First-principles data

Task: estimate the DD-r²SCAN result for aluminum-site tantalum in 2H-AlN (total magnetic moment 1 μB for q = +1 and 2 μB for q = 0).
Answer: ε(1+/0) − Ev 4.50 eV and Ec − ε(1+/0) 2.14 eV

Task: estimate the hybrid DFT (HSE06) result for Ni on Mo's site in 2H-MoSe2 (P63/mmc) (remark: this method missed its lab check on levels).
Answer: ZPL (e⁻ capture at q = 0) 0.83 eV, Franck–Condon relaxation energy on electron trapping by the 0 charge state 0.03 eV, free-to-bound emission peak (radiative electron capture, initial q = 0) 0.81 eV and emission linewidth at room temperature for electron capture by the 0 charge state 0.09 eV

Q: What does DFT (r2SCAN) give for zinc-site rhodium in sphalerite ZnSe?
A: The nearest-neighbour Rh–Se distance, charge state -1 is 2.48 angstrom and the off-centre displacement of the Rh atom at charge -1 is 0.28 angstrom.

Task: estimate the hybrid DFT (HSE06) result for an arsenic-on-boron antisite defect in zincblende BAs (total magnetic moment 1 μB for q = +1 and 0 μB for q = 0) (remark: from an extrapolated curve; such barriers missed their lab check, and real ones can be far lower).
Answer: classical activation energy for electron capture at charge +1, from the CC diagram 1.91 eV

Q: What does r²SCAN on r²SCAN+rVV10 geometries give for a substrate-free Hf0.5Zr0.5O2 film 5 cation layers thick, cut parallel to the (101) plane of the tetragonal P42/nmc crystal (cations ordered in alternating Hf and Zr planes, 3 H2O added to each face of the 45 Å² surface cell, Miller indices for a 3.6 × 3.6 × 5.2 Å cell) (remark: the same calculation in r2SCAN+rVV10 missed its lab check; it may have no barrier to the lower form; only metastable)?
A: The surface energy (mean of both faces, relative to the crystal and free H2O at 0 K) is -0.07 J m-2.

Q: What does transition-state theory on RPBE with PBEsol's prefactor give for one Cu adatom at the triangular-microfaceted B step of the Zr(0001) surface (remark: the same calculation in r2SCAN+rVV10 missed its lab check on barriers; the program warned about an electronic state; the slab's magnetism may be an artefact; only a scale, as the barrier is under 3 kT)?
A: The adatom jump rate per path on the terrace at 25 °C is 2e+11 s⁻¹, the adatom jump rate per path on the terrace at 100 °C is 3e+11 s⁻¹, the adatom jump rate per path on the terrace at 250 °C is 5.1e+11 s⁻¹ and the adatom jump rate per path on the terrace at 400 °C is 6.7e+11 s⁻¹.

Q: What does RPBE on rescaled r²SCAN geometries give for the C–vacancy complex in Ag (Fm-3m) (C coordinated by 6 Ag) (remark: not checked against measurements; a site further from the vacancy may bind it more)?
A: The interstitial C–vacancy binding energy without zero-point correction (positive = attractive) is 0.06 eV and the Eb(C–vacancy) for interstitial C (positive = bound, incl. r²SCAN ZPE) is 0.06 eV.

Q: What does optB88-vdW//rev-vdW-DF2 give for RuF5* → RuF4* + F* on Ru/Si-terminated CsCl-type RuSi(110) with 14.4 Si/nm² preadsorbed (0.97 nm² of surface per periodic cell) (remark: the same calculation in rev-vdW-DF2 missed its lab check on clean surfaces' barriers; no saddle was found on the path; further bonds break past the saddle)?
A: The highest energy on the proposed pathway, relative to the vapour-phase reactant is -5.56 eV.

Task: estimate the PBEsol (partly with r²SCAN force constants) + T-matrix and Boltzmann transport result for zinc-site lead in wurtzite ZnO (P6_3mc) (charge q = 0, n_def = 1×10²⁰ cm⁻³) (remark: the same calculation in r2SCAN missed its lab check).
Answer: mean inverse phonon lifetime at 1.5 THz from the defect mass difference alone 15 ns⁻¹, mean inverse phonon lifetime at 2 THz from the defect mass difference alone 110 ns⁻¹, mean inverse phonon lifetime at 3 THz from the defect mass difference alone 28 ns⁻¹ and mean inverse phonon lifetime at 4 THz from the defect mass difference alone 24 ns⁻¹

Q: What does PBEsol + Kubo-Greenwood give for Mo randomly substituted for Si in MoSi2 (I4/mmm) (5.8 defects per 100 total sites or 9% of Si sites, initial moments parallel, no phonons, isotropic average, spin-up and spin-down conductivities summed) (remark: the true value may be far higher, owing to localization; the host has few or slow carriers, so it may be off severalfold; run without spin, though such a defect may be magnetic; relaxed without spin)?
A: The residual electrical resistivity is 394 μΩ cm and the ratio of residual resistivity ρ0 to defect content is 68 μΩ cm per % of sites.

Task: estimate the LC-ωPBE-D3(BJ)/SMD//B3LYP-D4 result for the cleavage of the Cd–Te bond by H3PO4 in water for the Cd(OH)(H2O)2-TeH cluster model of CdTe (explicit solvation by 3 further H2O, 1 mol dm⁻³ etchant, direct mechanism involving no adduct, as an alternative to the lowest route found) (remark: this method missed its lab check; the metal has fewer neighbors than in many solids, so may react far more easily than its film; the metal may hold too few waters; ωB97M-V's barriers on metals are below measured ones).
Answer: overall free-energy barrier ΔG‡ (25 °C, largest climb from the reactants or any earlier minimum) 60.1 kJ/mol

Task: estimate the hybrid DFT (HSE06) result for silicon-site iron in zincblende Si0.5Ge0.5 (F-43m) (an ordered alloy, charge 0, spin 2, about C3v symmetry, nucleus: Ge with 3 Si at 2.38 to 2.41 Å and 1 Fe at 2.43 Å, 2.43 Å from the atom with the most spin, mean of 3 alike) (remark: the isotropic part lacks core polarization).
Answer: principal HFCC A(⁷³Ge), smallest in magnitude -5.34 MHz, principal HFCC A(⁷³Ge), intermediate in magnitude -5.64 MHz and ⁷³Ge principal hyperfine coupling constant (largest in magnitude) -8.34 MHz

Q: What does DFT (r2SCAN) give for a threefold-coordinated Si atom with one dangling bond and three O neighbours, near the interface between SiO2 and Si0.5Ge0.5(001) strained to the Si lattice (3.6 Å into the amorphous SiO2 from interface 2, total charge 0, reaction: Si-H + H′2 → Si-H′ + HH′) (remark: one path at one site in one model; an end point may not be fully relaxed; the same calculation in HSE06 missed its lab check)?
A: The energy of the initial state with respect to a lone neutral passivated site and a free H2 molecule is 0.28 eV and the E(TS) w.r.t. isolated passivated site (q = 0) + gas-phase H2 is 2.62 eV.

Task: estimate the ωB97M-V/SMD//B3LYP-D4 result for aq. HO2⁻ oxidation of Si(SiH3)F2-SiH3 (Si-Si bond, Si cluster model) (explicit solvation by 2 extra waters, 1 molar etchant, oxidation in more than one elementary step) (remark: this method missed its lab check).
Answer: overall free-energy barrier ΔG‡ (25 °C, largest climb from the reactants or any earlier minimum) 27.7 kJ/mol and log10(k_Eyring/s⁻¹) per bond at 25 °C with 1 mol/L etchant 7.9

Q: What does DFT (r2SCAN) give for the recoil ejection of Hf from the surface of reconstructed clean monoclinic HfO2(001) in which each replaced O then gave way to 2 Br, at 0.9 per nm² (Hf launched straight out along the surface normal, 5×Hf-O + 1×Hf-Br bonds, 1.92 Å under the highest atom, A = 1.06 nm², T = 0 K)?
A: The mean d_Hf-O to the surface prior to the kick is 2.08 angstrom, the r(Hf–Br) of the bond to the substrate prior to the kick is 2.81 angstrom, the initial Bader charge of the Hf recoil atom is 2.54 e, the mean Bader charge on the bonded Br neighbors before the kick is -0.65 e and the mean Bader charge on the bonded O neighbors before the kick is -1.27 e.

Task: estimate the ωB97M-V//r²SCAN+rVV10 result for the reaction Ga(C2H5)2* + F* → Ga vacancy + GaF(C2H5)2(g) at a top Ga atom (originally bonded to 6 F) on GaF3 (01-12) facet at its site of sixfold coordination (simulation cell with a 2.01 nm² cross-section parallel to the surface) (remark: not checked against measurements; a state may be metastable).
Answer: desorption energy of the volatile etch product 2.69 eV

Task: estimate the DFT (r2SCAN) result for S on Ge's site at the perfect screw dislocation in Ge (Fd-3m) (Burgers vector 1/2⟨110⟩, line along ⟨110⟩, core structure: glide set, reconstructed with a double period, one defect per 16.1 Å of line).
Answer: nearest-neighbour distance of S in the bulk, charge state +1 2.54 angstrom, Löwdin atomic charge on S in the bulk (q = +1) -0.09 e and Hirshfeld magnetic moment of S in the bulk in charge state +1 0.06 μB

Task: estimate the r²SCAN with HSE06 band edges result for a molybdenum interstitial defect in Al7BN8 (Cm) (chemically ordered alloy) (remark: a lower state may be missing).
Answer: ZPL (e⁻ capture at q = +1) 2.67 eV, Franck–Condon relaxation energy on electron trapping by the +1 charge state 0.69 eV, ⟨ħω⟩ (e⁻ capture, initial q = +1) 99 meV, Huang–Rhys factor S (lower bound, electron capture, q = +1) 7.0, classical barrier for electron capture by multiphonon emission at a center of charge +1 1.42 eV and emission linewidth at room temperature for electron capture by the +1 charge state 0.63 eV

Task: estimate the harmonic transition-state theory on rev-vdW-DF2 result for the transfer of CH3N(CH2)CH2CH2N(CH3)CH3 from adsorbed Ni(CH3N(CH2)CH2CH2N(CH3)CH3) onto the Al-terminated NiAl(100) surface leaving Ni as an adatom (remark: this method missed its lab check on barriers; the barrier may be far too high, as the top wasn't joined to the reactant; no saddle, as the path falls straight to the products).
Answer: base-10 logarithm of the forward reaction rate constant in s⁻¹ at 200 °C 5.8, base-10 logarithm of the forward reaction rate constant in s⁻¹ at 300 °C 7.1, base-10 logarithm of the forward reaction rate constant in s⁻¹ at 400 °C 8.0 and log10(k_rev/s⁻¹) at 300 °C, per site at unit coverages 9.9

Q: What does PBE0-D3(BJ)/SMD//B3LYP-D4 with no outer waters and a literature proton hydration energy give for the aqueous half-reaction [Ni(NH3)6]³⁺ + e⁻ ⇌ [Ni(NH3)6]²⁺ (remark: the same calculation in ωB97M-V/SMD missed its lab check; the method's mean absolute error on like measurements is 0.38 V)?
A: The E° vs SHE is 1.60 V.

Q: What does HSE06+D3(BJ)//r²SCAN+rVV10 give for Mg_2 on clean GaN(10-10) (putative global minimum, unreacted with the surface) (remark: the same calculation in r2SCAN+rVV10 missed its lab check)?
A: The cohesive energy per atom of the adsorbed cluster, including its bonding to the surface, vs. free atoms (positive = bound) is 1.72 eV.

Q: What does DD-r²SCAN + one-dimensional multiphonon theory with HSE06 coupling give for P on O's site in beta-Ga2O3 (C2/m) (on the O site with 4 Ga neighbours at a mean 2.01 Å, and after taking an electron on the O site with 3 Ga neighbours at a mean 1.87 Å, net spin 0 μB at charge +7 and 1 μB at charge +6) (remark: it has rearranged away from the named sites; the same atoms are lower as another defect; one charge is never the lowest (negative U); an unsure charge correction; one vibration describes it poorly; from an extrapolated curve; near or past the s-wave limit, so it only shows fast capture; such values missed their lab check badly, and real capture can be far faster)?
A: The σn (direct multiphonon, 300 K, q = +7) is 2.2e-12 cm².

Q: What does DD-PBE0 give for Cl on O's site in amorphous In-Ga-Zn oxide (In:Ga:Zn = 10:1:1) (remark: a learned potential made the glass; not checked against measurements; the sites that gave a value needn't be typical)?
A: The O vacancy filling energy standard deviation across sites (½Cl2 as the source, initial charge 0, final charge +1, Fermi energy at the CBM) is 0.95 eV and the O vacancy filling energy standard deviation across sites (½Cl2 as the source, initial charge +2, final charge +1, Fermi energy at the CBM) is 0.28 eV.

Q: What does RPBE on r²SCAN geometries give for the recoil ejection of Mo from the surface of monolayer of MoS2 with S replaced by F at 1.4 per nm² (Mo launched straight out along the surface normal, 5×Mo-S + 1×Mo-F bonds, 1.58 Å under the highest atom, A = 1.40 nm², T = 0 K) (remark: not checked against measurements)?
A: The energy to remove a neutral Mo atom to infinity without relaxation is 11.17 eV.